{"formula": "half-Heusler TiCoSb(210) surface", "case": "nonmagnetic calculation", "xc": "r2SCAN+rVV10", "surface energy σ [J m⁻²]": 2.39}
{"formula": "HoErB8", "sg": "Cmmm", "case": "(311) surface", "xc": "r2SCAN+rVV10", "surface energy σ [J m⁻²]": 2.38}
{"formula": "K2HfO3", "sg": "Pnma", "case": "(010) surface", "xc": "r²SCAN", "surface energy σ [J m⁻²]": 0.50}
{"formula": "Mn2Ti2F15", "sg": "P21", "case": "(10-1) surface", "xc": "r2SCAN+U+rVV10", "surface energy σ [J m⁻²]": 0.22}
{"formula": "Ac₃BC₂N(100) surface", "sg": "Cmcm", "xc": "r²SCAN", "surface energy σ [J m⁻²]": 0.71}
{"formula": "Dy₂Mg₂NiCuBi₄(011̄2) surface", "sg": "R3m", "case": "nonmagnetic calculation", "xc": "r2SCAN+rVV10", "surface energy σ [J m⁻²]": 0.99}
{"formula": "GaZr₃N₂(101̄0) surface", "sg": "P6₃/mmc", "xc": "r²SCAN", "surface energy σ [J m⁻²]": 1.59}
{"formula": "ZnSiP₂(110) surface", "sg": "Pca2₁", "xc": "r²SCAN", "surface energy σ [J m⁻²]": 0.90}
{"formula": "InGaAl₂Sb₄(103) surface", "sg": "I4̄2m", "xc": "r2SCAN+rVV10", "surface energy σ [J m⁻²]": 0.78}
{"formula": "Be₂TeSe(110) surface", "sg": "Pna2₁", "xc": "r2SCAN+rVV10", "surface energy σ [J m⁻²]": 0.57}
{"formula": "Fe₅Pt₄Au(001) surface", "sg": "P4/mmm", "xc": "r²SCAN", "surface energy σ [J m⁻²]": 1.54}
{"formula": "InAlS₃(0001) surface", "sg": "P6₁", "xc": "r²SCAN", "remark": "perhaps lowered by a distortion", "surface energy σ [J m⁻²]": 0.56}
{"formula": "BaMg₂Bi₂(011̄2) surface", "sg": "P3̄m1", "xc": "r²SCAN", "surface energy σ [J m⁻²]": 0.51}
{"formula": "CaFe2Sb2(PO4)6", "sg": "R-3", "case": "(2-1-16) surface", "xc": "r2SCAN+U", "surface energy σ [J m⁻²]": 1.09}
{"formula": "TlNi₂GeO₃(AsO₄)", "sg": "R3̄", "case": "(0001) facet", "xc": "r2SCAN+U+rVV10", "surface energy σ [J m⁻²]": 0.15}
{"formula": "CaLaLuHfO₆(112̄) surface", "sg": "Pc", "xc": "r²SCAN", "surface energy σ [J m⁻²]": 1.35}